Calculated properties

bare W(110), ordered monolayer of the carboxylic acid C3H6O2 (R-COOH → RCOO* + ½ H2, R = ethyl), 4.72 molecules per nm², 1 per cell by r2SCAN+rVV10 on rev-vdW-DF2 geometries (remark: this kind of calculation missed its lab check; such changes were mostly too negative) → ΔWF upon coating -2.30 eV
Cu(100) (clean surface), ordered monolayer of the phosphonic acid C18H39O3P (R-PO(OH)2 → RPO3H* + ½ H2, R = octadecyl), molecular coverage 5.26 nm⁻², 2 per periodic cell by optB88-vdW on rev-vdW-DF2 geometries (remark: this kind of calculation missed its lab check; such changes were mostly too negative; noisy by about 0.05 eV; a proton has passed between the heads, so the equation gives their average form) → ΔWF upon coating -0.85 eV